With HSE06 on r²SCAN geometries, we obtain for an In atom (bonded to 6 O; 3.80 Å from the defect) at an O vacancy holding one H (charge -1; as H on metal; the missing O was bonded to 3 In and 1 Ga; nearest metals Ga at 1.9 Å, In at 2.6 Å, In at 2.7 Å, In at 3.1 Å and Ga at 3.2 Å) in a-InGaZnO4 at a low density of 5.53 g/cm³ (remark: such values missed their lab check, which had only other elements; a learned potential made the glass; metals trap two of the electrons, and in HSE06 such forms are almost never as stable as charge +1; includes a lasting rearrangement of the glass) a ¹¹⁵In NQCC (C_Q) of 194 MHz.
With r²SCAN+rVV10, we obtain for initially unpassivated iridium (111) surface with sulfur adsorbed to an areal density of 5.2 atoms/nm² (0.76 nm² cell) (remark: this method missed its lab check on level shifts) an electronic work function of 5.15 eV and a change in surface work function compared with the surface before modification of -0.50 eV.
With PW6B95-D3(BJ)//ωB97X-D3(BJ), we obtain for the silylation channel of the gas-phase Nb(CH3O)5 + SiH4 reaction leading to Nb(CH3O)4(SiH3) + CH3OH (remark: not checked against measurements) a ΔH_rxn at 298 K of 108.6 kJ mol⁻¹.
With rev-vdW-DF2, we obtain for the band of the antisymmetric N-C stretch of CH3 bonded to N (mixed with the skeletal bend at Si bonded to N and three Si; rock of CH3 bonded to N; one mode per cell) at the reacting site after the step SiMe3(NMe2) → SiMe3* + NMe2* on clean (100) face of silicon with p(2×2)-ordered buckled dimers (1.2 nm² cell) (remark: not checked against measurements; the product may have lower forms) an IR intensity per cell from the dynamic dipole normal to the surface of 1.4 km/mol.
With PBE0-D3(BJ)//ωB97X-D3(BJ), we obtain for gaseous Si(OH)2(OMe)2 (name: dihydroxydimethoxysilane) (remark: not checked against measurements) a vertical IE of 10.24 eV and an adiabatic ionisation potential (AIP) of 9.52 eV.
With r²SCAN ΔSCF on r²SCAN+rVV10 geometries, we obtain for a surface N atom (bonded to 3 Al, and to Si of the adsorbate; 0.1 Å above the adsorbate-free surface's top heavy atom) beside reacted SiH(NMe2)3 (split into C4H13N2Si (on Al and N) and C2H6N (on Al)) on pristine AlN(10-10) (coverage 1.08 per nm²) (remark: its lab check passed, but had no case like this; other products may be lower) a N 1s binding energy (referenced to the vacuum level of the adsorbate-free surface, calibrated to one measured line) of 401.97 eV, a nitrogen 1s core-electron binding energy shift (ΔCEBE) from the same level in the substrate of 0.86 eV, a N 1s CLS in the initial-state approximation, relative to the substrate peak of 0.70 eV and a core-hole screening contribution to the N 1s BE shift relative to the substrate signal of 0.16 eV.
Calculations on an interstitial N atom (N_i) in B-tantalum(V) oxide with DFT-HSE06 (remark: this charge state isn't settled) yield a closest nitrogen–oxygen distance, charge state +3 of 1.24 Å, a closest nitrogen–oxygen distance, charge state 0 of 1.27 Å, a closest nitrogen–oxygen distance, charge state -1 of 1.45 Å and a closest nitrogen–tantalum distance, charge state -3 of 2.10 Å.
Calculations on Al_Ir at the Σ3 (112)[1-10] STGB in CsCl-type IrAl (one antisite atom per 0.88 nm²) with DFT-PBEsol (remark: not checked against measurements) yield a segregation energy at the free surface minus that at the interface per antisite atom (both negative if bound), for the most stable site on either fracture surface of -2.25 eV.
Calculations on BuSH adsorbed on bare Co(0001) (coverage 1.19 per nm², intact) with vdW-DF2 (remark: the same calculation in r2SCAN+rVV10 missed its lab check; at best metastable, as a reacted form is lower in r2SCAN+rVV10) yield an adsorption energy (negative if bound) of -0.78 eV.
Calculations on one Co adatom on unsupported graphene with a tri-vacancy with RPBE on r²SCAN+rVV10 geometries (remark: the same calculation in r2SCAN+rVV10 missed its lab check) yield an Eb at the lowest-energy site, relative to the free atom (positive = bound) of 5.22 eV, a ΔETS for atom permeation, referenced to the gas-phase atom of -5.23 eV, an energy at the most stable site relative to an adatom on the pristine sheet of -5.08 eV and a transition-state energy of through-layer migration, adatom on the pristine layer as reference of -5.09 eV.
With DFT-r2SCAN, we obtain for polar orthorhombic (Pca21) ZrO2 with Al on 6.25% of the cation sites and compensating vacancies on 1.56% of the O sites ((111) film at +2% biaxial strain, one quasi-random Zr30Al2O63 cell) (remark: not checked against measurements; the polar phase is strongly distorted) a lattice constant a of 5.315 Å, a b lattice parameter of 5.097 Å and a c-axis length of 5.094 Å.
With PBE0-D3(BJ)/SMD//B3LYP-D4, we obtain for neutral Si–N bond hydrolysis in Si(CH3)2(NH2)–NHSiH3 (SiCN cluster model) in water (3 further explicit waters, in pure water, direct path with no adduct) (remark: this method missed its lab check) a Gibbs free energy of association of the separated reactants into the reactant complex at 25 °C of 10.9 kJ mol⁻¹, a Gibbs free energy of the transition state (Si–O formation, Si–N cleavage and H transfer) relative to the separated reactants at 25 °C of 117.1 kJ mol⁻¹ and a relative Gibbs energy of the post-reaction complex (25 °C, separated reactants as zero) of -20.0 kJ mol⁻¹.
With RPBE, we obtain for a Ni dopant on a Ti site (Ni_Ti) in C54 titanium disilicide (remark: not checked against measurements) a lowest principal elastic dipole moment (positive sign: defect expands the lattice) of -6.3 eV, an intermediate principal elastic dipole component (sign convention: positive = expansive) of -3.8 eV and a P1 (elastic dipole principal values ordered P1 ≥ P2 ≥ P3, positive for dilatation of the crystal) of -2.0 eV.
With DFT-PBEsol, we obtain for random substitution of aluminum by cobalt in cobalt monoaluminide (Pm-3m, cubic) (11.8 per 100 lattice sites, or 24% of the Al sites, begun with parallel moments) a d_min(Al–Al) of 2.77 Å, a minimum interatomic distance r_min for Al-Co pairs of 2.38 Å and a d_min(Co–Co) of 2.35 Å.
With ωB97M-V//ωB97X-D3(BJ), we obtain for the gas-phase dissociation ZnMe(OAc)⁺ → ZnMe + OAc⁺ (rearranged) (remark: not checked against measurements) an E_diss at 0 K of 2.61 eV.
Calculations on the gas-phase reaction HfCl4 + C6H5OH → Hf(OC6H5)Cl3 + HCl (second reactant: a molecular model of a phenolic hydroxyl; surface modeled: an oxidised carbon mask, or a resist) with PBE0-D3(BJ)//ωB97X-D3(BJ) (remark: not checked against measurements) yield a ΔH_rxn at 298 K of 5.3 kJ mol⁻¹.
Calculations on gaseous CoCl2(SMe2) (name: dichloro(dimethyl sulfide)cobalt) with ωB97M-V//ωB97X-D3(BJ) yield a proportion of Co 3d character in the vertically ionised molecular orbital of 87 %, a proportion of Cl 3p character in the vertically ionised molecular orbital of 11 % and a root-mean-square (RMS) radius of the orbital from which the electron is removed in vertical ionization of 1.1 Å.
Calculations on the aqueous cleavage of the Si-Si bond of Si(OSiH3)(SiH3)2-SiH3 (a cluster model of silicon under its native oxide) by F⁻ (3 further explicit waters, etchant at 1 mol/L, associative path) with LC-ωPBE-D3(BJ)/SMD//B3LYP-D4 (remark: this method missed its lab check; no saddle was found, so a constrained structure stands in for it) yield a relative Gibbs energy of TS2 (Si-Si cleavage, 25 °C, separated reactants = 0) of 91.4 kJ mol⁻¹.
With harmonic transition-state theory on rev-vdW-DF2, we obtain for the reaction Rh(acac)(CO)2* + H* → Rh(CO)2* + Hacac* on Rh(111) precovered with 5.1 H per nm² (1.57 nm² cell, Hacac: acetylacetone (enol), acac: acetylacetonate) (remark: this method missed its lab check on clean surfaces' barriers; the barrier may be too low, as DFT didn't follow the whole path; DFT didn't follow the whole path; may be too fast, as any rise to the separated fragments isn't counted) a log10 of the forward rate coefficient in s⁻¹ per surface site at 200 °C, for unit coverages of the reactants of -1.9, a log10 of the forward rate coefficient in s⁻¹ per surface site at 300 °C, for unit coverages of the reactants of 0.7 and a log10 of the forward rate coefficient in s⁻¹ per surface site at 400 °C, for unit coverages of the reactants of 2.6.
With DFT-r2SCAN, we obtain for H_i defect in amorphous In-Ga-Zn oxide, cation ratio In:Ga:Zn = 3:2:1 (mean over O sites bonded to 3 Ga) (remark: a learned potential made the glass; not checked against measurements) a ΔE_site relative to the average oxygen site (charge +1) of 0.27 eV.
Calculations on interstitial O in amorphous In-Ga-Zn oxide (In:Ga:Zn = 1:3:6) (at a site where it rests at charge 0 as a peroxide ion, with O bonded to Ga at 1.88 Å, Zn at 2.04 Å, and O bonded to Ga at 1.99 Å, Zn at 2.00 Å) with DD-PBE0 (remark: a learned potential made the glass; not checked against measurements, and a related check on crystals missed; a single hole may be bound too weakly; one site in one model; a lower form of another sort isn't counted) yield a (0/-) defect level below the bottom of the conduction band of 0.85 eV, a (-/2-) defect level below the bottom of the conduction band of 2.20 eV, a (0/-) defect level above the top of the valence band of 2.84 eV and a (-/2-) defect level above the top of the valence band of 1.49 eV.
With PBE0-D3(BJ)//ωB97X-D3(BJ), we obtain for the gas-phase dissociation Ta(CH2Ph)Cl4 → TaCl4 + CH2Ph (remark: not checked against measurements) a bond cleavage energy at 0 K of 1.99 eV.
Calculations on tetrakis(ethylmethylamido)hafnium adsorbed on a full inhibitor layer of acetic acid (bound by AcOH → C2H3O2* + ½ H2; 6.7 per nm²) on clean (111) surface of copper (1.48 nm² cell) with r²SCAN+rVV10 (remark: not checked against measurements) yield an energy of molecular adsorption, with negative values meaning bound of -0.60 eV.
Calculations on In on Be's site in wurtzite BeO (P63mc) with DD-RSH-CAM (remark: a charge may not be stable; an unsure finite-size correction; the host's gap may be too wide; this method missed its lab check) yield a (3-/5-) defect level above the top of the valence band of 11.46 eV and a (3-/5-) defect level below the bottom of the conduction band of 0.21 eV.